Within r2SCAN+rVV10, Ir(111) on AlF3(11−20) (rhombohedral trifluoride structure) is found to have an equilibrium interfacial distance d0 of 2.79 angstrom.

P-6m2 WC(10-10) on P63/mmc Tb(10-10) was studied in r2SCAN+rVV10, where its work of separation equals 4.17 J/m^2, its smallest cross-interface atomic separation equals 2.43 angstrom and its work function of WC minus that of Tb equals 2.09 eV.

Within r2SCAN+rVV10, a Sm(0001)/BaS(100) junction is found to have a smallest cross-interface atomic separation of 2.81 angstrom and an interface dipole barrier of 1.31 eV.

the interface between IrNi and Al2O3 was studied in r2SCAN with HSE06 band edges (remark: a learned potential made the glass; doubtful), where its φBp equals 3.81 eV.

an Au(111)/Ti2AlC(0001) junction was studied in r2SCAN+rVV10, where its work of separation equals 4.30 J/m^2, its smallest cross-interface atomic separation equals 2.65 angstrom and its work function of Au minus that of Ti2AlC equals 0.416 eV.

The (11-20) surface of ZnCr4Se3S (P-31m) was studied in DFT-r2SCAN, where its WF equals 5.07 eV.

L21 Ni2TaAl was studied in DFT-r2SCAN, where its theoretical Eg equals 0.00 eV. Measurements on Ni2TaAl (Fm-3m) find a band gap of 0 eV (Heusler, a metal, no gap).

Within r2SCAN+rVV10 with HSE06 band edges, MgI2(0001)/PbSb2O6(11-20), lattice match 3 is found to have a barrier height for holes going from MgI2 to PbSb2O6 of 0.634 eV and a barrier height for electrons going from PbSb2O6 to MgI2 of 1.56 eV.

the junction between Ge and ZnCdS (Zn content 43.75%), pseudomorphic on Ge(110) was studied in HSE06 with spin–orbit coupling, where its barrier height for holes going from Ge to Zn0.4375Cd0.5625S equals 2.05 eV, its theoretical Eg(Ge) equals 0.716 eV and its theoretical Eg(Zn0.4375Cd0.5625S) equals 2.50 eV.

Within HSE06 with spin–orbit coupling, ZnO/Cd0.0625Zn0.9375O on ZnO(0001) (remark: this method failed a lab check: barrier for holes) is found to have a barrier height for holes going from ZnO to Cd0.0625Zn0.9375O of -0.0395 eV.

Within r2SCAN+rVV10, a W5Si3(101)/Mo5Si3(101) junction, lattice match 2 is found to have a work of separation of 5.44 J/m^2, a smallest cross-interface atomic separation of 2.45 angstrom and a work function of W5Si3 minus that of Mo5Si3 of 0.251 eV.

Within r2SCAN+rVV10, an Al(100)/SrHBr(001) junction (remark: this method failed a lab check: work of separation) is found to have a work of separation of 0.234 J/m^2.

monolayer ZrS2 on NbS2 was studied in r2SCAN+rVV10, where its energy per unit area to separate the interface into unrelaxed slabs equals 0.259 J/m^2, its monolayer–substrate separation equals 3.24 angstrom, its work function Φ of the contact equals 6.29 eV and its vacuum level shift on adding the 2D layer equals -0.0967 eV.

Within r2SCAN+rVV10, a Ni2Si(101)/Li3As(0001) junction (remark: this method failed a lab check: work of separation) is found to have a work of separation of 1.35 J/m^2.

LaP(100)/Sc2O3(100) was studied in r2SCAN+rVV10 with HSE06 band edges, where its barrier height for holes going from LaP to Sc2O3 equals 3.22 eV and its barrier height for electrons going from Sc2O3 to LaP equals -2.39 eV.

ordered InBr0.5Cl0.5 (Amm2, #38) was studied in derived from HSE06 and from an estimate of the branch point (r2SCAN+rVV10), where its shifted branch-point energy relative to the valence band maximum equals 0.1 eV.